Within HSE06, V_O + 2 H near the a-La2O3/a-HfO2 interface (d_int = 0.5 Å (in a-HfO2, from interface #1)) (remark: one site in one model; the passivant doesn't stay bonded at the defect; includes a wider rearrangement of the stack; its depth differs with its charge; this method missed its lab check) is found to have an ε(+4/+2) − E_VBM, a-La2O3 of 2.31 eV.

Within r2SCAN, an O vacancy near the interface of amorphous La2O3 on amorphous SiO2 (1.5 Å into the amorphous La2O3 from interface 2, at a site bonded to 4 La) (remark: one site in one model; the glass itself may hold the carrier; a lower electronic state wasn't relaxed; a nearby site is lower; a lower state of another sort isn't counted; not converged with the cell's size; the same calculation in HSE06 missed its lab check) is found to have an ε(+1/0) − E_VBM, a-La2O3 of 2.75 eV.